Sc3Co2Si4 in C2/m, (010) surface, ending in Sc3Co2Si4 over Sc3Co2Si4
functional: r²SCAN
out-of-plane displacement of outer cobalt atoms (positive away from the slab centre): -0.13 angstrom
out-of-plane displacement of outer silicon atoms (positive away from the slab centre): 0.08 angstrom

SrAu$_2$O$_4$ in I4$_1$/a, point defect Cl$_\text{O}$
functional: HSE06
donor level (0/1+) above E$_v$: 2.49 eV
donor level (0/1+) below E$_c$: 0.76 eV
acceptor level (1−/0) above E$_v$: 2.64 eV
acceptor level (1−/0) below E$_c$: 0.62 eV

(001)-oriented MgRuO$_4$ surface in P2/c, half a layer of O termination above half a layer of O, O, MgRu, O, O, O and O, from the bulk band edges
functional: r²SCAN
IP: 6.27 eV

ordered Mg$_{0.5}$Zn$_{0.5}$Se in P-4m2, point defect Mg$_\text{Zn}$, in the growth limit that most favours this defect
functional: r2SCAN+rVV10 with HSE06 band edges
formation energy E$_f$ of the defect with charge +2 for a Fermi level at the top of the valence band: 0.81 eV
formation energy E$_f$ of the defect with charge 0 for a Fermi level at the top of the valence band: -0.01 eV

anatase (TiO$_2$), point defect Zn$_\text{i}$, in the growth limit that most favours this defect
functional: r2SCAN with HSE06 band edges
remark: further charges may be stable
defect formation energy with E$_F$ halfway between the VBM and CBM: -1.90 eV

ScIn(BO3)2 in R-3, O vacancy
functional: r2SCAN with HSE06 band edges
PL FWHM (300 K, hole capture, initial charge +1): 0.95 eV

Cu$_3$In$_2$GaSe$_6$ in C2, point defect In$_\text{Cu}$, Wyckoff site 2b, x = 0, y = 0.25, z = 0.5
functional: HSE06
remark: further charges may be stable
double donor level (1+/2+) above E$_v$: 0.92 eV
double donor level (1+/2+) below E$_c$: 0.03 eV
donor level (0/1+) above E$_v$: 0.95 eV
donor level (0/1+) below E$_c$: 0.00 eV

(110)-oriented MgNi$_2$O$_4$ surface in I4$_1$/a, half a layer of Mg termination above O
functional: r²SCAN
surface energy γ: 1.22 J/m²

ordered Cd$_{0.2}$Zn$_{0.8}$S in P3m1, point defect Cd$_\text{Zn}$, 1b site at fractional coordinates 1/3, 2/3, 0.1, optimal growth conditions for forming this defect
functional: r2SCAN with HSE06 band edges
defect formation energy with E$_F$ halfway between the VBM and CBM: 0.06 eV

monoclinic HfO$_2$, nearest-neighbor Mg$_\text{Hf}$–Ta$_\text{Hf}$ pair
functional: r²SCAN
remark: the host may rearrange around Mg_Hf–Ta_Hf(+1)
transition level (1−/1+) above E$_v$: 0.28 eV

(20-1)-oriented Ca$_3$Ag$_3$Al surface in C2/m, Ca termination above Ca and Ag
functional: r²SCAN
surface energy γ: 0.59 J/m²

hexagonal Y$_2$O$_3$ in P-3m1, point defect N$_\text{O}$, Wyckoff site 1a, x = 0, y = 0, z = 0
functional: HSE06
triple donor level (2+/3+) above E$_v$: 1.21 eV
triple donor level (2+/3+) below E$_c$: 4.53 eV
acceptor level (1−/0) above E$_v$: 2.04 eV
acceptor level (1−/0) below E$_c$: 3.71 eV

antifluorite K$_2$S, migration of the K vacancy, 1- charge state
functional: RPA+ on HSE06's orbitals
remark: not checked against measurements
single-hop diffusion barrier at the shortest hop distance of 3.70 Å: 0.30 eV

La3CuSiSe7 in P63, Cu on Si's site
functional: r2SCAN+rVV10 with HSE06 band edges
remark: further charges may be stable
0–0 transition energy for electron capture starting from charge state -2: 0.88 eV
E$_{rel}$ (e⁻ capture at q = -2): 0.26 eV
avg. phonon energy (e⁻ capture at q = -2): 18 meV
Huang–Rhys factor S (lower bound, electron capture, q = -2): 14.5
classical barrier for electron capture by multiphonon emission at a center of charge -2: 0.36 eV
PL peak position for radiative electron capture by the -2 charge state: 0.61 eV

Cu2O in Pn-3m, N on O's site next to a vacancy of O
functional: HSE06
magnetic moment (q = 0): 1 Bohr magnetons
magnetic moment (q = -1): 0 Bohr magnetons

Be2C in Fm-3m, (111) surface, ending in Be over C, from the bulk band edges
functional: r²SCAN
IP: 3.40 eV

Sc6In2O in Fm-3m, (111) surface, ending in half a plane of O over Sc3In
functional: r²SCAN
vacuum work function: 3.82 eV

4H-SiC in P63mc, B on Si's site next to interstitial C
functional: HSE06
magnetic moment (q = +1): 0 Bohr magnetons
magnetic moment (q = 0): 1 Bohr magnetons
magnetic moment (q = -1): 0 Bohr magnetons

HfSiO4 in I41/amd, Ti on Hf's site next to a vacancy of Hf
functional: r²SCAN
remark: Ti_Hf–v_Hf(-4) may not be converged
transition level (4−/2−) above E$_v$: 1.25 eV

Ga$_2$Al$_2$As$_2$O$_9$ in Pbam, point defect Mg$_\text{Al}$
functional: r2SCAN with HSE06 band edges
remark: further charges may be stable
number of unpaired electrons in the 0 charge state: 1
number of unpaired electrons in the -1 charge state: 0.00

InP, self-localized hole
functional: r2SCAN+rVV10
remark: no self-trapped carrier was found
self-trapping energy: 0.00 eV

ordered TiTe$_{0.5}$S$_{1.5}$ in Pm
functional: r2SCAN+rVV10
average volume per atom: 21.7 Å^3/atom

(001)-oriented Sc$_2$NiCuGa$_4$ surface in Amm2, Sc termination above 2 Ga and Ni and, on the other side, Sc termination above 2 Ga and Cu
functional: r²SCAN
mean surface excess energy per unit area: 1.37 J/m²
isotropic part of the mean tensile surface stress: 0.6 N/m

(10-11)-oriented CaNbO$_3$ surface in R3c, half a layer of O termination above Nb, O and Ca
functional: r²SCAN
vacuum work function: 3.61 eV